## hydroxylated (1̄11) face of monoclinic-phase ZrO₂ bearing 4.5 bridging OH groups per square nanometer, Zr atom (in C5H5Zr; bonded to 5 C, and to 3 O of the surface) of the adsorbed product of the step O-H* + (O)2Zr(C5H5)(NMe2)* → (O)3Zr(C5H5)* + HNMe2 (earlier: ZrCp(NMe2)3 binds at O-H and loses NMe2 as HNMe2, then the grafted group loses NMe2 as HNMe2 to another O-H), adsorbate coverage of 0.75 per nm²
r2SCAN ΔSCF on r2SCAN+rVV10 geometries results
remark: its lab check passed, but had no case like this; its calibration, in a metal, may not carry over; the product may have lower forms; less sure for a transition metal in a compound
core-level Zr 3d5/2 binding energy (from the vacuum level of the adsorbate-free surface, calibrated to one measured line): 185.87 eV

## amorphous InGaZnO4 with 6.9 OH per nm², Zr atom (in C6H16N2Zr; bonded to 2 N, and to 2 O of the surface) of the adsorbed product of the step O-H* + O-Zr(NEtMe)3* → (O)2Zr(NEtMe)2* + HNEtMe (earlier: Zr(NEtMe)4 binds at O-H and loses NEtMe as HNEtMe), coverage 0.86 per nm²
r2SCAN ΔSCF on r2SCAN+rVV10 geometries results
remark: its lab check passed, but had no case like this; one small patch, and a learned potential made the glass; the surface is metastable, as it has a lower form; its calibration, in a metal, may not carry over; the product may have lower forms; less sure for a transition metal in a compound
core-level Zr 3d5/2 binding energy (from the vacuum level of the adsorbate-free surface, calibrated to one measured line): 185.22 eV

## amorphous Al2O3 with 7.2 OH per nm², Zr atom (bonded to 4 N, and to O of the surface) of intact adsorbed Zr(NEtMe)4, coverage 0.45 per nm²
r2SCAN ΔSCF on r2SCAN+rVV10 geometries results
remark: its lab check passed, but had no case like this; one small patch, and a learned potential made the glass; the surface is metastable, as it has a lower form; its calibration, in a metal, may not carry over; at best metastable, as a reacted form is lower; a bond of the surface opens; less sure for a transition metal in a compound
core-level Zr 3d5/2 binding energy (from the vacuum level of the adsorbate-free surface, calibrated to one measured line): 185.94 eV